Calculated properties

## Ag1 Al5 Te8 (No. 216)
r²SCAN+rVV10 shifted to the HSE06 gap results
refractive index at long wavelengths: 3.20
electronic permittivity: 10.3
refractive index at 589 nm: 3.46
onset of direct absorption at 1 per μm: 0.97 eV
calculated onset above band gap: 0.33 eV
onset of direct absorption at 10 per μm: 2.37 eV

## H4 Li2 Pt1 (No. 139)
r²SCAN shifted to the HSE06 gap results
refractive index at long wavelengths: 2.13
electronic permittivity: 4.55
refractive index at 589 nm: 2.24
birefringence at long wavelengths: 0.014
birefringence at 589 nm: 0.076
Abbe number: 14

## Ce1 Fr3 O8 P2 (No. 164)
r²SCAN+U shifted to the HSE06 gap results
refractive index at long wavelengths: 1.68
electronic permittivity: 2.82
refractive index at 589 nm: 1.70
birefringence at long wavelengths: 0.024
birefringence at 589 nm: 0.025
Abbe number: 68

## O4 V1 Zn2 (No. 12)
r²SCAN+U shifted to the HSE06 gap results
refractive index at long wavelengths: 2.22
electronic permittivity: 4.94
refractive index at 589 nm: 2.32
birefringence at long wavelengths: 0.249
birefringence at 589 nm: 0.298
Abbe number: 16

## C$_{12}$H$_{14}$Cl$_{2}$N$_{4}$Pd$_{2}$ (No. 14)
r²SCAN+rVV10 shifted to the HSE06 gap results
refractive index at long wavelengths: 2.15
electronic permittivity: 4.64
refractive index at 589 nm: 2.81
birefringence at long wavelengths: 0.683
birefringence at 589 nm: 1.697
onset of direct absorption at 1 per μm: 2.23 eV

## Rb2MgBe2Se4 (C2/m)
r²SCAN shifted to the HSE06 gap results
refractive index at long wavelengths: 2.15
electronic permittivity: 4.64
refractive index at 589 nm: 2.24
birefringence at long wavelengths: 0.049
birefringence at 589 nm: 0.056
Abbe number: 19

## Al2S3 (Cc)
r²SCAN shifted to the HSE06 gap results
refractive index at long wavelengths: 2.15
electronic permittivity: 4.61
refractive index at 589 nm: 2.22
birefringence at long wavelengths: 0.023
birefringence at 589 nm: 0.026
Abbe number: 23

## As1 Fe1 Se1 (No. 4)
r²SCAN shifted to the HSE06 gap results
refractive index at long wavelengths: 4.07
electronic permittivity: 16.6
refractive index at 589 nm: 5.03
birefringence at long wavelengths: 0.125
birefringence at 589 nm: 0.759
onset of direct absorption at 1 per μm: 1.74 eV

## Cs2BaNb2O7 (C2/m)
r²SCAN shifted to the HSE06 gap results
refractive index at long wavelengths: 2.05
electronic permittivity: 4.20
refractive index at 589 nm: 2.11
birefringence at long wavelengths: 0.094
birefringence at 589 nm: 0.102
Abbe number: 26

## half-Heusler TaIrGe
r²SCAN shifted to the HSE06 gap results
refractive index at long wavelengths: 3.88
electronic permittivity: 15.1
refractive index at 589 nm: 4.49
onset of direct absorption at 1 per μm: 2.48 eV
calculated onset above band gap: 0.86 eV
onset of direct absorption at 10 per μm: 2.76 eV

## BaSrTe2 (P4/mmm)
r²SCAN shifted to the HSE06 gap + SOC results
refractive index at long wavelengths: 2.33
electronic permittivity: 5.44
refractive index at 589 nm: 2.54
birefringence at long wavelengths: 0.001
birefringence at 589 nm: 0.007
onset of direct absorption at 1 per μm: 2.53 eV

## LiIn2NpCl6 (C2/m)
r²SCAN+rVV10 shifted to the HSE06 gap results
refractive index at long wavelengths: 1.95
electronic permittivity: 3.78
refractive index at 589 nm: 2.01
birefringence at long wavelengths: 0.044
birefringence at 589 nm: 0.055
Abbe number: 21

## Ca6 H2 I1 N3 (No. 164)
r²SCAN shifted to the HSE06 gap results
refractive index at long wavelengths: 2.20
electronic permittivity: 4.82
refractive index at 589 nm: 2.32
birefringence at long wavelengths: 0.067
birefringence at 589 nm: 0.099
Abbe number: 12

## F4 Li2 Zn1 (No. 12)
r²SCAN shifted to the HSE06 gap results
refractive index at long wavelengths: 1.38
electronic permittivity: 1.92
refractive index at 589 nm: 1.39
birefringence at long wavelengths: 0.021
birefringence at 589 nm: 0.022
Abbe number: 100

## As1 B1 Pb1 S4 (No. 4)
r²SCAN shifted to the HSE06 gap + SOC results
refractive index at long wavelengths: 2.72
electronic permittivity: 7.40
refractive index at 589 nm: 3.02
birefringence at long wavelengths: 0.391
birefringence at 589 nm: 0.599
onset of direct absorption at 1 per μm: 2.50 eV

## O6 Sr3 Te1 (No. 148)
r²SCAN shifted to the HSE06 gap results
refractive index at long wavelengths: 1.76
electronic permittivity: 3.10
refractive index at 589 nm: 1.79
birefringence at long wavelengths: 0.013
birefringence at 589 nm: 0.013
Abbe number: 46

## Ac2NpN2Te2 (C2/m)
r²SCAN+rVV10 shifted to the HSE06 gap results
refractive index at long wavelengths: 3.02
electronic permittivity: 9.10
refractive index at 589 nm: 2.54
birefringence at long wavelengths: 0.746
birefringence at 589 nm: 1.080
onset of direct absorption at 1 per μm: 0.97 eV

## Bi1 Pr3 Rb4 S8 (No. 166)
r²SCAN+rVV10 shifted to the HSE06 gap results
refractive index at long wavelengths: 2.27
electronic permittivity: 5.15
refractive index at 589 nm: 2.40
birefringence at long wavelengths: 0.142
birefringence at 589 nm: 0.186
Abbe number: 12

## Cu1 La2 O6 Ti1 (No. 14)
r²SCAN shifted to the HSE06 gap results
refractive index at long wavelengths: 2.17
electronic permittivity: 4.70
refractive index at 589 nm: 2.24
birefringence at long wavelengths: 0.035
birefringence at 589 nm: 0.039
Abbe number: 20

## O8 Sr1 V2 Zr1 (No. 12)
r²SCAN shifted to the HSE06 gap results
refractive index at long wavelengths: 1.95
electronic permittivity: 3.79
refractive index at 589 nm: 2.00
birefringence at long wavelengths: 0.061
birefringence at 589 nm: 0.059
Abbe number: 25

## C10H11NO2 (P-1)
r²SCAN+rVV10 shifted to the HSE06 gap results
refractive index at long wavelengths: 1.80
electronic permittivity: 3.23
refractive index at 589 nm: 1.86
birefringence at long wavelengths: 0.416
birefringence at 589 nm: 0.487
Abbe number: 15

## Mn1 S6 Ti2 Tl2 (No. 12)
r²SCAN shifted to the HSE06 gap results
refractive index at long wavelengths: 3.25
electronic permittivity: 10.6
refractive index at 589 nm: 3.16
birefringence at long wavelengths: 0.232
birefringence at 589 nm: 0.827
onset of direct absorption at 1 per μm: 1.34 eV

## C$_{13}$H$_{13}$NOSe (No. 2)
r²SCAN+rVV10 shifted to the HSE06 gap results
refractive index at long wavelengths: 1.90
electronic permittivity: 3.62
refractive index at 589 nm: 2.00
birefringence at long wavelengths: 0.308
birefringence at 589 nm: 0.440
Abbe number: 9.5

## Br1 I2 Li2 Tl1 (No. 115)
r²SCAN shifted to the HSE06 gap + SOC results
refractive index at long wavelengths: 2.07
electronic permittivity: 4.28
refractive index at 589 nm: 2.17
birefringence at long wavelengths: 0.018
birefringence at 589 nm: 0.026
Abbe number: 14